First-principles data

We ran r2SCAN on Ge on Si's site in TiSi2 in Cmcm (the lowest of the inequivalent sites, rich limits set by the pure elements or spontaneous vacancies, ignoring other compounds) (remark: not checked against measurements) and found that its Ge impurity formation energy in the Ti-rich limit, referenced to bulk Ge is -0.38 eV and its Ge impurity formation energy in the Si-rich limit, referenced to bulk Ge is 0.32 eV. We ran r2SCAN on osmium at the nickel position (OsNi) in Ni2Al3 in P-3m1 (remark: not checked against measurements) and found that its solution energy of Os relative to bulk Os and bulk Ni is 0.97 eV.